First-principles data

## SnGe2SiO8 (Immm)
PBE+D3 results
remark: doubtful: it includes the strain energy of another functional's geometry
formation energy: -1.75 eV per atom

## AlSb
PET-OMAD-S (machine-learned potential) results
formation energy: -0.12 eV per atom
experimental value: formation enthalpy = -50.2 kJ/mol, or -0.26 eV/atom (zincblende, 300 K)

## TiSiO4 (P2)
PBE results
remark: doubtful: it includes the strain energy of another functional's geometry
formation energy: -2.91 eV per atom

## monoclinic ordered In₀.₄Al₀.₆Sb₀.₂As₀.₈ (Cm, #8)
MACE-MPA-0 (machine-learned potential) results
formation energy: -0.31 eV per atom

## orthorhombic PbZnF₄ (Cmc2₁, #36)
r²SCAN+rVV10 results
formation energy: -2.61 eV per atom

## trigonal ordered In₀.₅Ga₀.₅Se₀.₅Te₀.₅ (P3m1, #156)
r²SCAN+D3(BJ) results
remark: doubtful: it includes the strain energy of another functional's geometry
formation energy: -0.50 eV per atom

## YAgTi2O6 (I-42m)
PBEsol results
remark: doubtful: it includes the strain energy of another functional's geometry
formation energy: -2.72 eV per atom

## Cu2HN (R3m)
PBE+D3(BJ) results
formation energy: 0.59 eV per atom

## tetragonal ordered Sr₀.₅Ba₀.₅ZrO₃ (P4/mmm, #123)
MACE-MPA-0 (machine-learned potential) results
formation energy: -3.37 eV per atom

## CeIr5 (P6/mmm)
LDA results
remark: doubtful: it includes the strain energy of another functional's geometry
formation energy: -0.26 eV per atom

## tetragonal BaCaBi (I4/mmm, #139)
SevenNet-0 (machine-learned potential) results
formation energy: -0.72 eV per atom

## Cd5Se2Te3 (C2/m)
r²SCAN results
formation energy: -0.48 eV per atom

## monoclinic ordered InP₀.₇₅Sb₀.₂₅ (Cm, #8)
PET-OMat-S (machine-learned potential) results
formation energy: -0.17 eV per atom

## SnSi5Ge5C (Cm)
revPBE results
formation energy: 0.15 eV per atom

## tetragonal Ba₂ZrPbO₆ (P4/mmm, #123)
SevenNet-l3i5 (machine-learned potential) results
formation energy: -2.46 eV per atom

## monoclinic InGa₅S₆ (Cm, #8)
PBE+D3(BJ) results
formation energy: -0.69 eV per atom

## tetragonal PbSnHf₂O₆ (P4/mmm, #123)
PBEsol results
remark: doubtful
formation energy: -2.58 eV per atom

## SnGe7 (P3m1)
PBEsol results
formation energy: 0.04 eV per atom

## tetragonal ordered Ga₀.₈Al₀.₂P₀.₄As₀.₆ (I4̄m2, #119)
r²SCAN results
formation energy: -0.51 eV per atom

## NbW2PdSi5 (Cm)
r²SCAN results
formation energy: -0.22 eV per atom

## La3ScC (Pm-3m)
PET-MAD-S 1.6 (machine-learned potential) results
formation energy: 0.02 eV per atom

## hexagonal Ca₂SbBr (P6̄m2, #187)
PET-OMat-S (machine-learned potential) results
formation energy: -1.33 eV per atom

## rhombohedral ordered In₀.₄Ga₀.₆As₀.₆P₀.₄ (R3m, #160)
LDA results
formation energy: -0.27 eV per atom

## tetragonal Dy₅Ni₂Bi (I4/mcm, #140)
PBE results
formation energy: -0.47 eV per atom